Compound & Symmetry & Case & Theory & Remark & Result \\
\hline
K4Na2AsBi & P-6m2 & Se substituting for Bi, 1 in 4 & mBEEF & doubtful: the moment doesn't fit the electron count, so bands are partly filled on this k-mesh & computed widest gap near the Fermi level 0.260 eV; computed gap between filled and empty levels 0.000 eV \\
RuSn$_4$(110) surface & Ccce & film 11.0 angstroms in thickness & r2SCAN+rVV10 & - & density of states within about 0.2 eV of the Fermi level 0.483 states/eV per atom \\
Mg5Pt3 & I4/mcm & - & PET-OMat-S (machine-learned potential) & without LO-TO splitting & top optical phonon 430 cm-1 \\
CaLa$_4$Au$_5$ & - & thin film exposing the (110) face, around 10 Å thick, {110} surface in the parent cubic setting, substitutional Y on the outermost Ca sites & HSE06 & doubtful: this k-mesh is coarse for a metal & work function 2.92 eV \\
BaP$_3$ & P2$_1$/c & Sr at the Ba position, sublattice concentration 1/8 & PET-OMAD-S+D3(BJ) (machine-learned potential) & - & substitution energy 0.21 eV \\
Hf$_4$ZrRh & P4/mmm & Y at the Hf position (12-fold site), 25% Y doping & PBEsol & - & density of states within about 0.4 eV of the Fermi level 1.236 states/eV per atom \\
NbSe2IBr & P-1 & Te substituting for I, 1 in 6 & HSE06+D3(BJ) & - & substitution energy 1.65 eV \\
beta-cristobalite silica & I$\bar{4}$2d & Re at the Si position, sublattice concentration 1/16 & r²SCAN & - & net spin moment of the cell 1 μB \\
PtNi$_2$B & Cmcm & neutral Pt antisite on the B site, 24-site supercell, all Δμ = 0 relative to the elemental phases & HSE06 & doubtful: it includes the strain energy of another functional's geometry & defect formation energy 4.01 eV \\
Nb4Mo5 & P-3m1 & W substituting for Nb (next to 8 Mo and 6 Nb), 1 in 16 & PBEsol & - & density of states within about 0.4 eV of the Fermi level 0.546 states/eV per atom \\
LaSc$_2$In$_3$ & P4/mmm & Ta at the Sc position, sublattice concentration 1/8 & r²SCAN & - & substitution energy 2.36 eV \\
CaRh$_6$As$_4$ & P$\bar{6}$m2 & Si at the As position (9-fold site), sublattice concentration 1/12 & r²SCAN & - & substitution energy -1.22 eV \\